{"compound": "SnS-type Pb2SSe monolayer, PbS side up and PbSe side down", "system": "nonpolar reference, at the polar phase's lattice", "method": "r2SCAN+rVV10", "remark": "not checked against measurements", "energy difference ΔE relative to the polar phase [meV per 4-atom cell]": 3.08}
{"compound": "single-layer SiTe with the SnS-type structure", "system": "with the ferroelectric distortion removed, cell fully relaxed", "method": "DFT-LDA", "remark": "not checked against measurements; the gap closes away from the polar form, so it's sensitive to the k-mesh; the gap closes, so it's sensitive to the k-mesh", "energy difference ΔE relative to the polar phase [meV per 4-atom cell]": 28.52}
{"compound": "single-layer SnS-type SnSiTe2 with upper Si/Te and lower Sn/Te atoms", "system": "with the off-centring along the diagonal, lattice relaxed independently", "method": "DFT-LDA", "remark": "not checked against measurements", "energy difference ΔE relative to the polar phase [meV per 4-atom cell]": 11.23}
{"compound": "single-layer GeSe with the SnS-type structure", "system": "in a form that is relaxed from a start with the two planes slid opposite ways, and the metals close together between the chalcogens, on the polar form's lattice", "method": "r2SCAN+rVV10", "remark": "not checked against measurements; the gap closes away from the polar form, so it's sensitive to the k-mesh", "energy difference ΔE relative to the polar phase [meV per 4-atom cell]": -69.15}